First-principles data

Ba2PbV6O18 (C222) / hybrid DFT (HSE06) / Pb–neighbour distance averaged over the 8 closest atoms: 2.715 Å
VPdNi2Ge2 (P4mm), external pressure of 5 GPa / DFT (PBEsol) / atomic volume: 13 Å^3/atom
Ta2AlW6Ti3 (Imm2) / HSEsol / calculated VBM–CBM gap: 0.0 eV
NbMoCuAl3 (R3m) / PET-OMAD-S (machine-learned potential) / bulk modulus B: 157 GPa
K2NaSbS2Se2 (Fmm2) / hybrid DFT (HSE06) / calculated VBM–CBM gap: 2.7 eV
CaTiPd2 (P4/mmm), same cell size and shape as CaTiNi2 / DFT (PBEsol) / electronic DOS in a window of about ±0.2 eV centered on the Fermi energy: 0.928 states/eV per atom / unscreened plasma energy averaged over polarisation directions: 4.628 eV / free-carrier plasma energy in the ab plane: 5.017 eV / bare c-axis plasma frequency ω_p,c: 3.729 eV / direction-averaged ρλ: 9.585 10⁻¹⁶ Ω m² / ρ_0λ within the basal plane: 8.920 10⁻¹⁶ Ω m²
CsRbLa2O4 (P-6m2), -1.5% biaxial strain parallel to (0001) / TM / atomic volume: 20 Å^3/atom
Cd5ZnSSe5 (R3), +1% biaxial strain in the (0001) plane / HSE12s / calculated VBM–CBM gap: 1.8 eV
delta-Al3Ni2 (P-3m1), -1% uniaxial strain along [11-20] / HISS / atomic volume: 13 Å^3/atom
Al4NP3 (Amm2) / PET-OMat-S+D3(BJ) (machine-learned potential) / elastic Debye temperature θ_D: 563.5 K
Ga3Al2Bi3Sb2 (C2) / DFT (r2SCAN) / a: 14.02 Å / cell parameter along the b axis: 6.274 Å / c: 9.918 Å / ρ: 6.099 g/cc / mean NN distance: 2.693 Å / interaxial angle β in the conventional cell: 135.0 °
Sr2CuZn (R3m) / PET-OMat-S (machine-learned potential) (remark: doubtful: it includes the strain energy of another functional's geometry) / formation energy: -0.2 eV per atom
CsRb5Au2C8N8 (P1) / hybrid DFT (HSE06) / highest Γ-point phonon frequency of the simulation cell: 2191 cm⁻¹
Sc4PN3 (Pm-3m) / DFT (r2SCAN) / atomic volume: 13 Å^3/atom
Ti2Pt2GeSi (R3m) / DFT (PBEsol) / elastic modulus C13: 113.1 GPa / elastic modulus C33: 294.1 GPa / elastic modulus C44: 60.85 GPa / Poisson's ratio (Voigt–Reuss–Hill average): 0.325 / longitudinal sound speed in the polycrystalline material: 5.259 km/s / isotropic aggregate V_S: 2.679 km/s
La2CuAuZn4SnGe (Amm2) / WC (remark: doubtful: it includes the strain energy of another functional's geometry) / formation energy: -0.5 eV per atom
RbYLuF7 (Amm2) / DFT (PBEsol) / elastic Debye temperature θ_D: 303.0 K
TiVGe (I4/mmm), +0.5% axial strain in the [100] direction / DFT (r2SCAN) / atomic volume: 15 Å^3/atom
Mg6Ga3SiGe2 (C2) / PET-OMat-S (machine-learned potential) / bulk modulus B: 52 GPa
Ta2ZnAl (Amm2) / hybrid DFT (HSE06) (remark: without LO-TO splitting) / maximum zone-center phonon frequency (no LO-TO splitting): 376 cm⁻¹
W3Si4 (I4/mmm) / DFT (PBEsol) / electronic DOS in a window of about ±0.2 eV centered on the Fermi energy: 0.166 states/eV per atom / G_VRH: 189.4 GPa / Hill-averaged Young's modulus: 452.0 GPa / elastic modulus C11: 412.1 GPa / elastic modulus C12: 163.8 GPa / elastic modulus C13: 140.6 GPa
wurtzite MnTe (P63mc) / PBEsol+DMFT (remark: not the ground state) / maximum dynamically screened moment of a d shell in the paramagnetic state: 4.826 μ_B / largest equal-time local magnetic moment of any d shell: 4.844 μ_B
Mg2Zn2STe3 (Pmm2) / hybrid DFT (HSE06) / calculated VBM–CBM gap: 2.1 eV
La5ScO9 (Cm) / r2SCAN+SOC (remark: doubtful: it includes the strain energy of another functional's geometry) / ΔH_mix relative to Sc2O3 (C2/m) and La2O3 (C2/m): 38.15 meV/atom